We ran r2SCAN on an O atom (bonded to 2 In and 2 Zn; 2.83 Å from the defect) at an O vacancy holding two H (charge +2; as one H on metal and a hydroxyl; the missing O was bonded to 2 In and 1 Zn; nearest metals In at 2.1 Å, Zn at 2.1 Å, In at 2.2 Å, Ga at 2.9 Å and Zn at 3.4 Å) in InGaZnO4 quenched into the amorphous state at 3 K ps⁻¹ (remark: not checked against measurements; a learned potential made the glass; without the cell's charged background, about 0.2 eV higher per unit of positive charge; with the core hole its sign may differ) and found that its O 1s binding energy shift in the initial-state approximation, relative to the O mean in the pristine film is 0.36 eV and its defect-induced initial-state shift in the O 1s binding energy of the same atom is 0.01 eV.